zeta-niobium pentoxide, Se_O, 8f position, CN = 2 (Nb), average neighbour distance 1.94 Å / r2SCAN with HSE06 band edges (remark: the host's gap is unsure) / (4+/2+) transition level above the valence band 2.60 eV / (4+/2+) transition level below the conduction band 1.46 eV / (2+/0) transition level above the valence band 2.71 eV / (2+/0) transition level below the conduction band 1.35 eV
a-In–Ga–Zn–O with cation ratio In:Ga:Zn = 3:1:2, Ga atom (bonded to 4 O; 3.76 Å from the defect) at an O vacancy holding one H (charge -1; as H on metal; the missing O was bonded to 1 In and 3 Zn; nearest metals Zn at 1.7 Å, Zn at 1.9 Å, In at 2.0 Å, Zn at 2.1 Å and Zn at 3.3 Å) / LAK on r2SCAN geometries (remark: such values missed their lab check; a learned potential made the glass; it may ionize in a larger cell; metals trap two of the electrons, and in HSE06 such forms are almost never as stable as charge +1) / C_Q (e²qQ/h) of ⁷¹Ga -7.2 MHz
bare AlN(10-10) surface, Si atom (bonded to 3 H and N, and to N of the surface) of intact adsorbed SiH3(NMe2), surface concentration Γ = 1.08 nm⁻² / r2SCAN on r2SCAN+rVV10 geometries (remark: at best metastable, as a reacted form is lower) / Bader atomic charge q(Si) in the electronic ground state 2.76 e / Bader charge on core-ionised Si, counting the hole's positive charge 2.00 e / ΔN_Bader of the adsorbate (core-hole state minus ground state, overestimates charge transfer) 0.44
bare Ge(100), with buckled dimers (p(2×2)), band of the symmetric N-C stretch of CH3 bonded to N (the lower in wavenumber of 2 such; one mode per cell) at the reacting site after the step Hf(NMe2)4 → Hf(NMe2)3* + NMe2*, 1.3 nm² cell / PBEsol (remark: another conformer than in r2SCAN+rVV10; the product may have lower forms) / harm. freq. 902 1/cm
the aqueous cleavage of the Si-N bond of Si(NH2)(OH)2-N(SiH3)2 (a cluster model of silicon nitride) by HO2⁻ (keeping its O-O bond), 3 further explicit waters, etchant at 1 mol/L, associative path / LC-ωPBE-D3(BJ)/SMD//B3LYP-D4 (remark: this method missed its lab check; in ωB97M-V/SMD it lies below a neighboring minimum, so is no barrier from that side) / fourth transition-state free energy with respect to infinitely separated reactants (hydrogen transfer, 25 °C) 36.0 kJ/mol
intermediate of the gas-phase reaction Ru(C2H5)Cp(CO)2 + Si(OH)3(Si(OH)3) → Ru(Si(OH)3)(C2H5)(CO)2 + Si(OH)3(cyclo[CHCHCHCHCH]), singlet, whose only reacting bonds are the old Ru-C and the new Ru-Si; second reactant: a molecular model of an oxygen vacancy, which is an Si-Si bond; surface modeled: silica / PBE0-D3(BJ)//ωB97X-D3(BJ) (remark: not checked against measurements) / ΔH_298 with respect to the isolated reactants 103.9 kJ/mol
monoclinic hafnium oxide in P21/c, no. 14, Sc_Hf–Mg_Hf, charge 0, spin 1/2, about C1 symmetry, nucleus: O with 1 O at 1.33 Å, 1 Mg at 2.28 Å and 1 Hf at 2.31 Å, 1.33 Å from the atom with the most spin / r2SCAN on HSE06 geometries (remark: the sign means little, as η is near 1) / oxygen-17 quadrupole coupling constant (QCC) 14.6 MHz
Si-Ge bond breaking by F⁻(aq) in SiGe modeled as a SiH2(GeH3)-GeH3 cluster, etchant 1 mol dm⁻³, 1 additional explicit solvent water, associative mechanism / LC-ωPBE-D3(BJ)/SMD//B3LYP-D4 (remark: this method missed its lab check; with so few waters the separated reactants lie too high, so the etchant seems too reactive) / ΔGRC relative to isolated reactants (T = 25 °C) 28.7 kJ/mol / G(TS1) − G(separated reactants) for Si–F formation at 25 °C 36.7 kJ/mol / G(first intermediate, adduct) − G(separated reactants) at 25 °C 19.3 kJ/mol / Gibbs free energy of the second intermediate (bond cleaved, new group on the central atom) relative to the separated reactants at 25 °C 50.8 kJ/mol / free energy of the third intermediate, with the bond cleaved and a new group attached to the centre, with respect to the isolated reactants at 25 °C 54.2 kJ/mol / fourth transition-state free energy with respect to infinitely separated reactants (hydrogen transfer, 25 °C) 59.3 kJ/mol